crystal  system  theory  remark  mean magnitude of the ¹¹⁵In quadrupolar coupling constant C_Q over 5 sites where that atom is In [MHz]  minimum magnitude of the ¹¹⁵In quadrupolar coupling constant C_Q over 5 In sites [MHz]  upper end of the range of ¹¹⁵In C_Q magnitudes at 5 indium sites [MHz]  1σ spread in the magnitude of C_Q(¹¹⁵In) across 5 In sites [MHz]
amorphous phase of In-Ga-Zn-O with 5:1:3 cation stoichiometry  nearest metal to an H on metal at an O vacancy holding one H (charge -1; with two electrons trapped on metals)  r2SCAN  such values missed their lab check, which had only other elements; a learned potential made the glass; most sites may ionize in a larger cell; most sites are probably less stable than at charge +1  257  141  336  71